Simulation summary

pristine W(110), reaction C4H12NSi* → CH3* + C3H9NSi* at a full inhibitor layer of bis(dimethylamino)dimethylsilane (bound by SiMe2(NMe2)2 → SiC4H12N* + C2H6N*; 1.3 per nm²), cell footprint 1.48 nm² by RPBE//r2SCAN+rVV10 (remark: r2SCAN+rVV10 missed its lab check on layers' densities and losses; the products may lie far above their lowest places) => reaction energy before product desorption 0.53 eV
clean (100)-oriented TiN surface, reaction GaMe3 → GaMe2* + Me* (GaMe3 = trimethylgallium) at a full inhibitor layer of aniline (bound by aniline → C6H6N* + ½ H2; 4.5 per nm²), less one molecule per cell,, 10 Pa gas pressure, 1.78 nm² cell by transition-state theory on rev-vdW-DF2//r2SCAN+rVV10 (remark: not checked against measurements; from a constrained structure, not a true saddle; with estimated vibrations) => Arrhenius Ea of the reaction from the adsorbed state at 250 °C 0.54 eV, decadic logarithm of the rate coefficient in s⁻¹ for reaction out of the adsorbed state at 250 °C 5.4, common logarithm of the rate coefficient for the reverse process (per second) at 250 °C 12.2, log10 of the forward turnover frequency in s⁻¹ at 250 °C, neglecting the reverse reaction -1.0
amorphous HfO2 (6.7 OH nm⁻²) with co-adsorbed WCl4 and Cl from WCl5 dissociation, reaction WCl4* + H2 → WHCl3* + HCl, 10 Pa gas pressure, 1.19 nm² cell by transition-state theory on r2SCAN+rVV10 (remark: not checked against measurements; one patch of a glass that a learned potential made) => lg(r_net / s⁻¹) per site, competing pathways excluded, T = 150 °C -11.7, lg(r_net / s⁻¹) per site, competing pathways excluded, T = 250 °C -8.9, lg(r_net / s⁻¹) per site, competing pathways excluded, T = 350 °C -7.0, lg(r_net / s⁻¹) per site, competing pathways excluded, T = 450 °C -5.7
amorphous SiO2 with 4.1 OH per nm², tetrakis(dimethylamido)molybdenum adsorbed on a full inhibitor layer of bis(dimethylamino)dimethylsilane (bound by SiMe2(NMe2)2 + H* → SiC4H12N* + C2H7N; 2.1 per nm²), 1.45 nm² cell by rev-vdW-DF2//r2SCAN+rVV10 (remark: not checked against measurements; one patch of a glass that a learned potential made; the slab has a lower form) => energy of molecular adsorption, with negative values meaning bound -0.55 eV
pristine Cu(111), reaction Hf(MeCp)2Me2 → C14H19Hf* + H* (by C-H scission; Hf(MeCp)2Me2 = dimethylbis(methylcyclopentadienyl)hafnium) at a full inhibitor layer of butanethiol (bound by BuSH → C4H9S* + ½ H2; 6.1 per nm²), less one molecule per cell,, cell footprint 1.48 nm² by r2SCAN+rVV10 (remark: an unconfirmed saddle) => TS bond length of the reacting C–H pair 1.99 Å, TS bond length of the reacting H–Cu pair 1.95 Å, TS bond length of the reacting C–Cu pair 3.20 Å